DFT results

We ran r²SCAN+rVV10 on the reaction La-O + HF → La-F + H-O of one molecule with one La-O bond in glassy La2Si2O7 (at one 2.46 Å bond picked as typical, with the attacked La bonded to 6 O, and the leaving O to 1 Si and 2 La at angles of 120° and 132° to the bond, in the product) (remark: a learned potential made the glass; other bonds change too; the molecule falls apart with no barrier) and found that its La···O separation of the attacked centre and the leaving atom is 3.00 Å, its distance between the attacked La and the F of the molecule is 2.51 Å, its separation between the incoming molecule's F and the transferred H is 1.30 Å and its internuclear distance r from the migrating H to the leaving-group O is 1.03 Å.
When the reaction La-O + NH3 → La-NH2 + H-O of one molecule with one La-O bond in glassy LaAlO3 (reactant geometry, molecule beside one La–O bond (2.28 Å) picked for low saddle-point energy, attacked La bound to 6 O, leaving O shared by 3 La, angles of 103° and 114° with this bond) is calculated with r²SCAN+rVV10 (remark: a learned potential made the glass; other bonds change too), the La···O separation of the attacked centre and the leaving atom is 2.31 Å, the distance between the attacked La and the N of the molecule is 3.21 Å, the separation between the incoming molecule's N and the transferred H is 1.03 Å and the internuclear distance r from the migrating H to the leaving-group O is 1.94 Å.